{"formula": "P42/mnm CoF2(100) on I41/a HfGeO4(001)", "xc": "r2SCAN+rVV10 with HSE06 band edges", "valence band offset (CoF2 relative to HfGeO4) [eV]": 1.56, "conduction band offset (CoF2 relative to HfGeO4) [eV]": 0.29}
{"formula": "InTaO4(110) (P2/c)/Sc2S3(001) (Fddd) heterostructure", "xc": "r2SCAN+rVV10 with HSE06 band edges", "valence band offset (InTaO4 relative to Sc2S3) [eV]": -2.18, "conduction band offset (InTaO4 relative to Sc2S3) [eV]": 1.25}
{"formula": "AgInS2(110) (I-42d)/AlInP2(112) (P-4m2) [zincblende (110)] heterostructure, coincidence cell 2", "xc": "r2SCAN+rVV10", "remark": "not checked against measurements", "valence band offset (AgInS2 relative to AlInP2) [eV]": -0.11, "conduction band offset (AgInS2 relative to AlInP2) [eV]": -1.12}
{"formula": "SbI3(0001) (R-3)/YOF(0001) (R-3m) heterostructure", "xc": "r2SCAN+rVV10 with HSE06 band edges", "valence band offset (SbI3 relative to YOF) [eV]": 1.22, "conduction band offset (SbI3 relative to YOF) [eV]": -3.25}